Simulation summary

With DFT (r2SCAN), we obtain for W at the fcc Cu Σ19(331)[1-10] symmetric tilt grain boundary (one solute atom per 1.11 nm²) (remark: not checked against measurements) a free-surface segregation energy from a substitutional site in bulk Cu (negative if bound) (solute at its most stable site on either fracture surface) of -0.17 eV.